First-principles data

As1 Ga4 P2 Sb1 (space group Pm), fixed In4P2AsSb cell | DFT (PBE) | bulk modulus K: 16 GPa